DFT results

W5TiNi2 in #115 by r2SCAN+rVV10 → theoretical bandgap energy 0.00 eV